Calculated properties

Within LAK on r2SCAN geometries, germanium (space group Fd-3m) substitutionally doped with tellurium to 2.0×10²⁰ atoms/cm³ (0.463 atomic percent) (periodically doped with neutral impurities, r2SCAN cell parameters from before doping, excluding SOC, CB edge read at the L point) (remark: not checked against measurements; its carriers are neither clearly free nor bound) is found to have an energy of the conduction valley at Γ relative to the band edge (undoped host) of 0.032 eV, an energy of the conduction valley at 0.81 of the way from Γ to X relative to the band edge (undoped host) of 0.301 eV and a change on doping in the energy of the conduction valley at 0.81 of the way from Γ to X relative to the band edge of 0.008 eV.
A Zn atom (bonded to 5 O; 2.54 Å from the defect) at interstitial H (charge +1; as a hydroxyl; nearest metals Ga at 2.5 Å, Ga at 2.5 Å, Zn at 2.5 Å, Zn at 2.5 Å and Ga at 2.6 Å) in Ga-Zn-O in the amorphous phase (Ga:Zn at. ratio 5:1) was studied in LAK on r2SCAN geometries (remark: such values missed their lab check; a learned potential made the glass; includes a lasting rearrangement of the glass), where its quadrupole coupling C_Q of ⁶⁷Zn equals 19.3 MHz.
The reaction Al (adatom) + Ge (top layer) → Al (top layer) + Ge (adatom) (an adatom's exchange into the top layer) on clean germanium-terminated silicon (001) surface, 2×1 (2.36 nm² supercell) was studied in RPBE//r2SCAN+rVV10 (remark: not checked against measurements), where its activation barrier equals 0.50 eV and its reverse barrier equals 0.49 eV.
Within r²SCAN, C on Al's site in wurtzite AlN (space group P63mc) (charge -1, C relaxed off the site) is found to have a distance from C to N (the 4th nearest N among the neighbors of C and of its starting site) of 3.11 Å and a stretching force constant between C and N (the 4th nearest N among the neighbors of C and of its starting site) of -0.2 eV/Å².
The boron interstitial (B(i)) in baddeleyite-type hafnium dioxide (spin magnetic moments of 0 and 1 μB in charge states +3 and +2, respectively, metastable in charge state +2) was studied in HSE06 (remark: one charge is never the lowest (negative U); from an extrapolated curve; such barriers missed their lab check, and real ones can be far lower), where its classical capture barrier from the configuration-coordinate curves (electron capture at charge +3) equals 0.01 eV and its Marcus capture barrier (electron capture at charge +3) equals 0.02 eV.
C substituting for one Al atom in the top layer of Al/Rh-terminated RhAl(110) (C does not stay on-site when relaxed) was studied in r2SCAN+rVV10 on rescaled rev-vdW-DF2 geometries (remark: the same calculation in rev-vdW-DF2 missed its lab check on pure metals), where its substitution energy (C taken from gaseous CH4 minus 2 H2, Al returned to solid Al) equals 5.72 eV and its segregation energy (from the like site 4.3 Å deep, negative if this site is favored) equals -1.16 eV.
Within r2SCAN on r2SCAN+rVV10 geometries, a surface O atom (bonded to H, and to Si of the adsorbate; donating an H bond to O; 1.2 Å below the adsorbate-free surface's top heavy atom) beside reacted SiH2 (turned into H3OSi (with OH from the slab, on Al)) on amorphous Al2O3 with 7.2 OH groups/nm² (adsorbate coverage of 0.90 per nm²) (remark: one small patch, and a learned potential made the glass; the surface is metastable, as it has a lower form; other products may be lower) is found to have a Bader charge of O (ground state) of -1.49 e and a Bader charge of O (with the core hole, counting its charge) of -0.89 e.
gaseous InMe3(thf) (name: trimethyl(tetrahydrofuran)indium) was studied in B2GP-PLYP-D3(BJ)//ωB97X-D3(BJ) (remark: not checked against measurements), where its vertical ionization energy equals 8.32 eV and its adiabatic ionization energy equals 7.16 eV.